Computed values

1. gaseous S(NEtMe)2, name: bis(ethylmethylamido)sulfur: B2GP-PLYP-D3(BJ)//ωB97X-D3(BJ) (remark: not checked against measurements; the ion is at best metastable) EA_ad (anion is a loosely bound fragment complex) -0.46 eV, E(neutral) − E(anion) at the optimised anion geometry (weakly bound fragments) 1.87 eV
2. gaseous Y(NCO)2, name: bis(isocyanato)yttrium: ωB97M-V//ωB97X-D3(BJ) (remark: not checked against measurements) EA_ad 1.65 eV
3. gaseous Ni(CO)3(PMe3), name: tricarbonyl(trimethylphosphine)nickel: PBE0-D3(BJ)//ωB97X-D3(BJ) (remark: not checked against measurements; the double hybrid and the other functionals disagree; the ion is at best metastable; a dipole-bound anion wouldn't show in this basis) EA_ad (anion is a loosely bound fragment complex) 0.07 eV
4. gaseous BCl2(NiPr2), name: dichloro(diisopropylamino)borane: ωB97M-V//ωB97X-D3(BJ) (remark: not checked against measurements; the ion is at best metastable; a dipole-bound anion wouldn't show in this basis) EA_ad -0.64 eV
5. gaseous Mn(CO)(SMe2), name: carbonyl(dimethyl sulfide)manganese: ωB97M-V//ωB97X-D3(BJ) (remark: not checked against measurements; spin-contaminated) adiabatic electron affinity (anion optimises to a rearranged structure) 3.26 eV
6. gaseous Mo(MeCp), name: (methylcyclopentadienyl)molybdenum: PBE0-D3(BJ)//ωB97X-D3(BJ) EA_ad 0.95 eV
7. gaseous ReCl, name: rhenium monochloride: r²SCAN-D4//ωB97X-D3(BJ) (remark: not checked against measurements; includes a large, rough spin-orbit shift; a ground state's spin is unsure; this method's vertical and adiabatic electronic energies are in an impossible order, so at least one is poor) EA_ad 1.59 eV
8. gaseous WO2, name: tungsten dioxide: ωB97M-V//ωB97X-D3(BJ) (remark: spin-contaminated) EA_ad 2.18 eV
9. gaseous V(SiH3)3, name: tris(silyl)vanadium: r²SCAN-D4//ωB97X-D3(BJ) (remark: not checked against measurements) adiabatic electron affinity (anion optimises to a rearranged structure) 2.43 eV, VDE (rearranged anion) 3.00 eV
10. gaseous YCl2(py), name: dichloro(pyridine)yttrium: ωB97M-V//ωB97X-D3(BJ) (remark: not checked against measurements) EA_ad 1.99 eV
11. gaseous W(CO)2, name: dicarbonyltungsten: PBE0-D3(BJ)//ωB97X-D3(BJ) EA_ad 1.60 eV
12. gaseous TiCl4(AsH3), name: (arsine)tetrachlorotitanium: PBE0-D3(BJ)//ωB97X-D3(BJ) (remark: not checked against measurements) EA_ad (anion is a loosely bound fragment complex) 2.88 eV, E(neutral) − E(anion) at the optimised anion geometry (weakly bound fragments) 3.36 eV
13. gaseous Co(CO)(NO)(NCMe), name: (acetonitrile)(carbonyl)(nitrosyl)cobalt: B2GP-PLYP-D3(BJ)//ωB97X-D3(BJ) (remark: not checked against measurements; the double hybrid and the other functionals disagree; the ion may have a lower form) adiabatic electron affinity (anion optimises to a rearranged structure) 0.02 eV
14. gaseous Ni(PH3), name: (phosphine)nickel: CCSD(T)//ωB97X-D3(BJ) (remark: not checked against measurements; a large triples correction) EA_ad (anion is a loosely bound fragment complex) 0.08 eV
15. gaseous FeI(CO)3, name: tricarbonyliodoiron: CCSD(T)//ωB97X-D3(BJ) (remark: not checked against measurements; a ground state's spin is unsure; spin-contaminated) EA_ad 2.81 eV
16. gaseous PH2(hmds), name: (bis(trimethylsilyl)amino)phosphine: r²SCAN-D4//ωB97X-D3(BJ) (remark: not checked against measurements; the ion is at best metastable) EA_ad (anion is a loosely bound fragment complex) -0.14 eV, E(neutral) − E(anion) at the optimised anion geometry (weakly bound fragments) 2.18 eV